Simulation summary

## PbSnSSe (R3m), (0001)-plane biaxial strain: -1.6%
PBEsol results
calculated band gap Eg: 0.00 eV